MgHgSe2 [Pmn21] by r²SCAN+rVV10 => hydrogenic donor ionization energy ED 11.6 meV, effective donor Bohr radius aD 49.5 angstrom, effective static dielectric constant seen by a point charge 12.6
monoclinic LiMgZrTaN4 [C2] by DFT-r2SCAN => hydrogenic donor ionization energy ED 5.5 meV, effective donor Bohr radius aD 29.2 angstrom, effective static dielectric constant seen by a point charge 43.3